monoclinic Ag2 S1 Se3 Y2 (space group Cm) by r2SCAN (remark: signs depend on the cell's orientation) => d31 4.4 pC/N, d32 -4.7 pC/N, d33 -0.2 pC/N, d35 -0.5 pC/N
tetragonal Cr1 O6 Ru1 Sn1 (space group P4_2nm) by PBEsol+U (remark: signs depend on the cell's orientation) => d15 2.2 pC/N, d31 0.9 pC/N, d33 -0.5 pC/N
triclinic Al4 O11 Y4 (space group P1) by r2SCAN (remark: signs depend on the cell's orientation) => d21 0.6 pC/N, d22 -0.6 pC/N, d23 0.2 pC/N, d24 1.1 pC/N, d25 -0.9 pC/N, d26 -0.6 pC/N
tetragonal F8 Mn2 Zr1 (space group I-4) by r2SCAN+U and HSE06 (remark: signs depend on the cell's orientation) => d14 -2.4 pC/N, d15 1.4 pC/N, d31 0.0 pC/N, d36 14.5 pC/N
tetragonal Mo1 O6 Sc1 Zr1 (space group P4_2nm) by r2SCAN+U and HSE06 (remark: signs depend on the cell's orientation) => d15 -0.6 pC/N, d31 -0.6 pC/N, d33 1.1 pC/N
triclinic Nb1 O5 Se1 (space group P1) by r2SCAN+rVV10 and r2SCAN (remark: signs depend on the cell's orientation) => d11 1.7 pC/N, d12 0.6 pC/N, d13 -2.0 pC/N, d14 -1.1 pC/N, d15 1.5 pC/N, d16 35.4 pC/N
monoclinic B10 Ca1 La2 O19 (space group C2) by r2SCAN (remark: signs depend on the cell's orientation) => d34 -7.1 pC/N, d36 1.4 pC/N
hexagonal Cu1 S7 Sn1 Tb3 (space group P6_3) by r2SCAN (remark: signs depend on the cell's orientation) => d14 2.2 pC/N, d15 5.4 pC/N, d31 7.2 pC/N, d33 -21.0 pC/N
monoclinic O8 V2 W1 (space group Cm) by r2SCAN (remark: signs depend on the cell's orientation) => d31 4.3 pC/N, d32 3.9 pC/N, d33 -24.1 pC/N, d35 -1.5 pC/N
monoclinic Br7 S1 Ta3 (space group Cm) by r2SCAN+rVV10 and r2SCAN (remark: signs depend on the cell's orientation) => d11 -1.2 pC/N, d12 1.3 pC/N, d13 -0.4 pC/N, d15 -4.1 pC/N, d24 -6.2 pC/N, d26 2.7 pC/N
orthorhombic Nd3 O7 Ta1 (space group C222_1) by r2SCAN (remark: signs depend on the cell's orientation) => d14 -1.8 pC/N, d25 0.5 pC/N, d36 -3.3 pC/N
monoclinic Ge2 Mg1 Na4 Se6 (space group C2) by r2SCAN (remark: signs depend on the cell's orientation) => d14 -1.1 pC/N, d16 -3.7 pC/N, d21 0.2 pC/N, d22 -1.0 pC/N, d23 1.0 pC/N, d25 1.6 pC/N